Relaxed structures from a DFT study of Ga on As's site near the interface of Al2O3 on cation-terminated In0.5Ga0.5As(001)

They can include metastable forms and reference structures, such as a clean host or a free molecule. Learned potentials proposed many of the starting structures, and made any amorphous part.

A periodic cell (Al116As95Ga57H4In56O196), relaxed in HSE06:
524
Lattice="11.849 11.7451 0 -11.849 11.7451 0 0.4268 0.5867 31.418" pbc="T T T"
In -5.331 5.652 0.025
In -5.329 17.397 0.025
Ga -2.758 3.144 0.081
O -3.994 10.586 0.128
O 7.88 10.6 0.122
In -11.343 11.866 0.076
In 0.508 11.859 0.076
Ga -2.758 14.89 0.077
Ga 2.674 3.331 0.24
Ga 2.679 15.079 0.225
In -0.422 6.625 0.271
In -0.413 18.395 0.275
In -5.707 11.816 0.46
In 6.157 11.817 0.457
Ga 2.938 9.179 0.847
Ga -2.883 9.278 0.836
Ga 8.982 9.29 0.838
Ga -8.913 9.195 0.853
As 4.405 4.762 1.526
As 4.393 16.52 1.518
As -1.563 16.475 1.636
As -1.585 4.73 1.656
As -4.198 13.567 1.66
As 7.663 13.568 1.667
As -4.292 19.219 1.749
As -4.315 7.473 1.758
As 1.56 7.484 1.824
As -10.15 13.435 1.836
As 1.708 13.436 1.816
As -1.298 10.786 1.867
As 10.561 10.8 1.878
As 1.548 19.27 1.855
As 4.451 10.647 2.006
As -7.415 10.662 2.027
In 0.067 3.251 3.117
In -5.909 15.034 3.09
In 0.068 14.982 3.104
In 5.934 15.037 3.064
Ga 3.128 6.109 3.198
Ga -2.816 12.125 3.22
Ga 9.051 12.133 3.241
Ga -2.912 17.838 3.233
Ga 3.107 17.862 3.194
Ga -2.947 6.093 3.252
In -5.839 8.986 3.282
In 6.036 8.987 3.27
In 0.094 9.134 3.299
Ga -8.827 12.135 3.426
Ga 3.033 12.123 3.385
In 0.106 20.936 3.353
As 1.709 4.657 4.639
As -4.208 10.561 4.625
As 7.664 10.558 4.63
As 1.702 16.393 4.628
As -1.509 1.884 4.731
As -4.332 4.654 4.688
As -7.52 7.642 4.732
As -1.537 7.603 4.674
As 4.381 7.622 4.722
As -1.512 13.6 4.7
As 4.486 13.573 4.713
As -4.269 16.384 4.669
As -1.511 19.353 4.676
As 1.704 10.575 4.76
As -7.382 13.59 4.754
As -10.169 10.646 4.87
In -5.891 6.16 6.149
In 0.128 6.17 6.104
In 6.066 6.176 6.121
Ga -2.885 9.099 6.135
Ga 9.009 9.113 6.141
In -5.796 12.021 6.135
In 6.06 12.018 6.12
In 0.06 12.067 6.141
In 0.123 17.893 6.112
Ga -2.935 3.251 6.184
Ga 3.071 3.295 6.214
Ga 3.061 9.128 6.194
Ga -2.891 14.983 6.19
Ga 3.051 14.977 6.162
In 0.078 0.462 6.281
Ga -8.817 9.13 6.255
As 4.495 4.741 7.606
As -1.561 4.774 7.585
As 1.699 7.648 7.591
As -4.316 7.673 7.591
As 7.641 7.652 7.61
As -1.516 10.563 7.602
As 4.46 10.581 7.625
As 10.35 10.6 7.631
As -4.231 13.482 7.647
As 1.684 13.499 7.621
As -1.487 16.45 7.614
As 4.395 16.439 7.643
As -7.436 10.629 7.654
As 7.603 13.487 7.651
As 1.664 19.363 7.653
As 1.669 1.975 7.833
Ga -2.949 6.211 9.043
Ga 3.097 6.204 9.024
In -5.878 9.123 9.116
In 0.075 9.078 9.055
In 6.052 9.112 9.091
Ga -2.861 12.01 9.103
Ga 3.052 12.022 9.08
Ga 8.967 12.018 9.117
In -5.829 14.969 9.103
In 0.084 14.959 9.093
In 5.991 14.961 9.1
Ga -2.847 17.916 9.081
Ga 3.038 17.897 9.108
In 0.067 20.852 9.101
Ga -8.792 12.093 9.153
In -0.136 3.424 9.289
As -4.247 4.698 10.547
Ga 2.005 4.693 10.544
As -1.549 7.614 10.515
As 4.491 7.605 10.529
As 1.667 10.537 10.527
As -4.215 10.52 10.568
As 7.624 10.548 10.591
As -10.184 10.575 10.56
As -7.359 13.474 10.612
As -1.486 13.47 10.574
As 4.4 13.489 10.565
As 10.3 13.459 10.642
As -4.206 16.443 10.55
As 1.66 16.446 10.567
As 4.415 19.342 10.577
As -1.494 19.358 10.581
In -0.106 5.919 11.867
Ga 3.006 8.985 11.922
Ga -2.891 9.029 12.036
Ga 8.968 9.044 12.048
In -5.748 12.021 12.043
In 0.098 11.984 12.05
In 6 12.012 12.022
Ga -2.842 14.975 12.017
Ga 3.022 14.969 12.006
Ga 3.007 20.804 11.989
Ga 3.092 3.178 12.067
In 6.056 6.139 12.061
In 11.955 12.013 12.099
Ga 8.905 14.941 12.052
In 0.097 17.903 12.083
In 6.031 17.89 12.065
As 1.638 7.425 13.346
As -7.431 10.509 13.371
As 4.358 10.462 13.354
As 1.694 1.777 13.533
As 4.503 4.612 13.523
As -1.506 10.46 13.481
As 10.319 10.5 13.509
As -4.177 13.532 13.503
As 1.651 13.541 13.483
As 7.558 13.512 13.513
As -1.475 16.399 13.545
As 4.407 16.404 13.488
As -1.547 4.581 13.571
As -4.199 7.564 13.576
As -4.191 19.32 13.58
As 1.667 19.395 13.56
Ga -8.755 11.983 14.803
Ga 3.056 11.981 14.761
Ga 3.07 6.061 14.895
In -0.011 8.871 14.941
In -5.851 9.127 14.89
In 5.982 9.125 14.878
Ga -2.824 12.006 14.901
Ga 8.974 12.029 14.908
Ga 3.052 17.864 14.948
In -5.804 14.919 15.042
In 5.935 14.931 15.014
In 0.096 3.192 15.091
Ga -2.849 6.047 15.084
In 0.093 14.964 15.085
Ga -2.813 17.811 15.08
In -0.038 20.75 15.064
As 1.57 10.63 16.17
As -10.246 10.686 16.246
As 4.488 7.546 16.349
As -4.384 10.752 16.306
As 7.435 10.75 16.312
As -7.306 13.211 16.35
As 4.491 13.195 16.339
As 4.511 19.306 16.382
As 1.772 4.682 16.479
As -1.46 13.336 16.484
As 10.366 13.336 16.494
As 7.618 16.266 16.534
As 1.763 16.44 16.496
As -4.165 16.287 16.562
As -1.441 7.416 16.654
As -1.45 19.192 16.683
Ga 2.897 9.033 17.402
Ga 2.909 20.781 17.426
Ga -3.073 9.096 17.484
Ga 8.752 9.101 17.497
Ga -8.761 14.64 17.639
Ga 3.071 14.64 17.642
In -5.433 6.438 17.802
In -5.444 18.184 17.789
In -11.433 12.244 18.017
In 0.423 12.219 17.993
Ga -2.948 14.551 18.025
Ga 8.865 14.559 18.01
O 1.539 7.981 18.164
O 1.544 19.73 18.174
In 0.51 6.171 18.291
In -5.743 12.13 18.291
In 6.09 12.131 18.286
In 0.494 17.93 18.307
O -4.444 8.143 18.385
O 7.368 8.155 18.385
O 1.633 2.117 18.591
O 1.623 13.847 18.59
O -3.984 13.23 18.936
O 7.85 13.228 18.931
H -2.22 3.709 19.027
O -7.502 15.072 18.956
O 4.342 15.071 18.951
H -2.162 15.416 19.049
O -8.997 10.002 19.101
O 2.834 10.011 19.075
O -3.069 10.144 19.108
O 8.766 10.144 19.121
O 3.391 6.013 19.519
O 3.392 17.76 19.52
Al 1.38 8.971 19.591
O -7.478 12.439 19.612
O 4.36 12.442 19.603
Al 1.383 20.723 19.601
Al -4.595 9.284 19.748
O -6.083 10.25 19.668
O 5.746 10.249 19.673
O 0.744 4.62 19.76
Al 4.597 4.831 19.799
O -0.309 9.34 19.849
Al 7.234 9.288 19.755
O 0.743 16.36 19.763
Al 4.594 16.575 19.796
O -5.767 17.574 19.784
O 6.083 17.57 19.789
O -0.185 11.767 19.92
O 11.664 11.765 19.936
O -0.31 21.084 19.851
Al 1.182 2.956 20.076
Al -1.632 10.63 20.121
Al 10.214 10.63 20.128
Al 4.058 10.783 20.139
Al 1.177 14.693 20.075
Al -7.772 10.782 20.15
O -0.029 6.958 20.464
O -0.033 18.698 20.468
Al -7.44 13.988 20.584
Al 4.403 13.987 20.583
O -0.35 2.496 20.824
Al -3.803 13.219 20.756
Al 8.04 13.217 20.752
O -0.35 14.239 20.834
O 2.304 8.319 20.948
O -5.54 13.953 20.903
O 6.303 13.95 20.902
Al 3.127 6.807 20.999
Al 3.127 18.552 21.002
O 2.298 20.06 20.959
O 2.63 2.931 21.095
O -2.244 12.225 21.111
O 9.601 12.228 21.112
O 2.628 14.674 21.091
Al 0.489 5.513 21.242
O -4.623 8.2 21.187
O 7.224 8.203 21.191
Al 0.489 17.253 21.245
Al -0.806 8.335 21.336
Al -0.805 20.081 21.34
Al -5.621 6.706 21.356
Al 6.229 6.706 21.353
O -2.228 9.524 21.398
O -7.064 15.765 21.383
O 4.783 15.763 21.381
O -2.225 21.271 21.405
O -3.244 14.837 21.504
O 8.602 14.837 21.497
Al -0.39 12.573 21.609
Al 11.456 12.58 21.619
O -8.621 10.621 21.801
O 3.215 10.624 21.79
Al -1.52 3.279 21.942
O -4.466 11.936 21.93
O 7.379 11.933 21.928
Al -5.102 15.43 21.912
Al 6.742 15.429 21.908
O 2.15 5.659 21.991
O 4.584 6.925 21.982
Al -1.518 15.023 21.952
O 2.151 17.402 21.992
O 4.584 18.672 21.984
O -0.856 4.905 22.228
O -7.505 12.942 22.179
O 4.34 12.938 22.176
O -0.856 16.65 22.234
Al 3.101 4.082 22.438
O -10.569 12.668 22.384
O 1.277 12.669 22.384
Al 3.099 15.825 22.439
O -4.881 17.181 22.35
O 6.966 17.179 22.351
O -1.919 7.385 22.466
Al -3.321 8.545 22.486
O 0.375 9.039 22.524
Al 2.19 9.25 22.463
O -1.919 19.13 22.469
Al -3.32 20.291 22.489
O 0.374 20.786 22.527
Al 2.191 20.996 22.471
Al -5.826 12.837 22.617
Al 6.02 12.836 22.615
Al -2.828 11.49 22.802
Al 9.018 11.492 22.803
Al -8.943 12.11 22.818
Al 2.901 12.109 22.817
O -0.944 11.429 23.002
O 10.903 11.432 23.009
O -0.807 2.325 23.257
O -0.809 14.077 23.272
O -5.282 14.438 23.359
O 6.563 14.438 23.356
Al -1.531 6.026 23.485
Al -1.532 17.772 23.49
O 1.639 3.746 23.609
O 2.917 8.101 23.624
O 1.639 15.49 23.61
O 2.916 19.845 23.631
O 4.188 4.761 23.695
O -3.262 9.956 23.653
O 8.585 9.958 23.655
O 4.187 16.505 23.694
Al 1.066 2.061 23.784
Al 3.838 6.563 23.797
O -4.218 7.686 23.827
Al -0.007 10.219 23.805
Al 1.06 13.806 23.785
Al 3.836 18.307 23.798
O -4.215 19.432 23.83
Al -0.008 21.965 23.808
Al -4.525 5.981 24.033
O -2.961 12.895 23.958
O 8.885 12.9 23.954
Al -4.527 17.729 24.035
O 1.825 10.328 24.055
O 1.823 22.072 24.061
O -2.86 5.176 24.24
O -2.862 16.922 24.243
O -0.066 6.359 24.44
O -5.634 12.207 24.384
O 6.213 12.209 24.382
O -9.021 13.03 24.358
O 2.827 13.029 24.357
O -0.065 18.103 24.444
Al -4.466 13.515 24.592
Al 7.38 13.518 24.591
Al 1.216 5.108 24.723
O 5.301 6.814 24.739
Al 1.215 16.851 24.727
O 5.297 18.557 24.743
Al -1.509 13.44 24.922
Al 10.341 13.438 24.913
Al -3.644 8.943 25.087
Al 8.206 8.944 25.088
Al 2.431 8.976 25.084
Al 2.43 20.721 25.09
O 0.271 1.464 25.234
O 2.659 5.944 25.245
O -0.793 9.564 25.232
O 0.27 13.206 25.238
Al -6.784 16.427 25.244
Al 5.065 16.432 25.245
O -5.022 16.542 25.243
O 6.829 16.543 25.242
O 2.659 17.685 25.249
O -0.792 21.308 25.235
O -5.466 9.555 25.396
O 6.385 9.556 25.396
O -2.347 7.573 25.547
O -2.345 19.318 25.55
Al -3.285 4.151 25.72
Al -0.419 7.774 25.698
Al -3.287 15.896 25.723
Al -0.418 19.518 25.702
O -1.582 3.371 25.798
O -1.584 15.117 25.806
Al -6.426 8.167 25.891
Al 5.425 8.168 25.89
Al -5.731 11.238 25.868
Al 6.118 11.238 25.866
Al -8.124 13.228 25.881
Al 3.725 13.228 25.879
O -3.978 14.269 26.047
O 7.87 14.271 26.047
O -7.207 14.8 25.967
O 4.644 14.801 25.967
O 1.274 8.319 26.203
O 3.755 8.767 26.206
O 1.274 20.063 26.209
O 3.754 20.511 26.211
O 1.06 4.318 26.309
O -2.068 12.26 26.3
O 9.782 12.26 26.291
O 1.06 16.06 26.313
O -7.232 11.836 26.545
O 4.618 11.837 26.545
O -3.226 9.711 26.678
O 8.625 9.712 26.679
Al -1.532 10.517 26.689
Al 10.318 10.518 26.689
Al 0.771 1.062 26.837
Al 0.773 12.805 26.839
O 4.549 5.381 26.906
O 4.55 17.127 26.91
Al 2.642 5.121 27.013
Al 2.642 16.864 27.016
Al -0.398 3.677 27.096
O -0.688 6.583 27.053
Al -2.451 6.669 27.054
O -5.259 7.489 27.087
O 6.592 7.488 27.086
O 0.28 11.188 27.058
O -9.425 13.248 27.12
O 2.425 13.246 27.12
Al -0.397 15.42 27.101
O -0.687 18.327 27.058
Al -2.45 18.414 27.056
O 0.28 22.935 27.059
O -4.865 12.065 27.223
O 6.986 12.066 27.219
O -3.116 5.068 27.255
O -3.121 16.816 27.256
Al -3.362 13.056 27.387
Al 8.491 13.054 27.38
Al 2.63 8.108 27.587
Al 2.628 19.852 27.592
Al -6.981 15.434 27.733
Al 4.871 15.433 27.733
O -0.264 2.08 27.876
O -0.264 13.822 27.88
O 1.945 6.469 27.976
Al -4.194 8.859 28.023
Al 7.658 8.859 28.023
O 1.944 18.212 27.98
Al 5.612 6.355 28.129
Al 5.613 18.1 28.131
O 3.119 3.828 28.205
O -0.999 9.47 28.204
O 3.122 15.571 28.206
O -0.998 21.218 28.204
Al 0.286 6.222 28.445
O 4.189 7.582 28.403
O -5.761 9.722 28.444
O 6.09 9.723 28.44
Al -6.409 12.143 28.354
Al 5.445 12.143 28.354
O 4.187 19.328 28.41
O -2.964 7.486 28.462
O -6.919 13.867 28.473
O 4.935 13.866 28.473
O -3.106 14.449 28.527
O 8.755 14.446 28.526
O -5.585 16.391 28.482
O 6.269 16.39 28.481
Al 0.286 17.966 28.451
O -2.962 19.233 28.464
Al 0.401 10.417 28.604
Al 0.399 22.167 28.607
O -0.073 4.511 28.687
O 1.996 9.541 28.677
Al -3.847 16 28.723
Al 8.007 15.997 28.722
O -0.075 16.255 28.69
O 1.993 21.287 28.681
O 9.269 12.097 28.846
Al -8.747 13.719 28.752
Al 3.105 13.718 28.752
O -2.585 12.101 28.859
O -8.111 11.922 29.138
O 3.742 11.922 29.139
Al -1.206 13.123 29.249
Al 10.637 13.132 29.244
Al -1.837 8.495 29.448
Al -6.631 8.583 29.427
Al 5.22 8.582 29.421
Al -1.833 20.244 29.449
O -3.378 9.537 29.493
O 8.47 9.535 29.497
O -0.38 7.208 29.676
O -0.041 11.761 29.726
O -0.378 18.956 29.681
O -0.046 23.513 29.726
O -5.655 7.13 29.756
O 6.193 7.128 29.755
Al -8.794 10.493 29.753
Al 3.057 10.492 29.751
Al -3.767 11.185 29.781
Al 8.091 11.186 29.777
O -5.322 12.052 29.839
O 6.537 12.053 29.836
O 1.74 2.143 29.917
O 1.742 13.886 29.915
Al 0.657 3.548 30.02
Al 0.658 15.289 30.019
O -3.532 4.772 30.444
O -3.533 16.519 30.444
O -0.945 2.688 30.558
O -7.645 9.4 30.583
O 4.205 9.396 30.576
O -0.945 14.429 30.558
H -7.701 15.017 30.691
H 4.161 15.024 30.682
O 1.5 4.656 31.072
O 1.507 16.404 31.061
O -1.403 8.803 31.178
O -9.678 10.799 31.239
O 2.173 10.792 31.239
O -1.385 20.57 31.173
